Simulation summary

According to HSE06, ZrSi53 (space group F-43m) has a ΔHf of 0.05 eV per atom. According to r2SCAN+rVV10, double perovskite Ba2MgTeO6 has a ΔHf of -2.61 eV per atom. According to r2SCAN+rVV10, BaCuSF (space group P4/nmm) has a ΔHf of -2.32 eV per atom. According to r2SCAN+rVV10, Na2Sn3I8 (space group C2/m) has a ΔHf of -0.79 eV per atom. At the r2SCAN+U+rVV10 level, O1-NiO2 (space group P-3m1) shows a ΔHf of -0.67 eV per atom. According to r2SCAN+rVV10, Gd3YO6 (space group R-3, #148) has a ΔHf of -3.79 eV per atom. According to r2SCAN, Ag2ZnGa (space group Pmm2, #25) has a ΔHf of 0.01 eV per atom. At the r2SCAN+rVV10 level, Th2ReAl3 (space group P63/mmc, #194) shows a ΔHf of -0.42 eV per atom.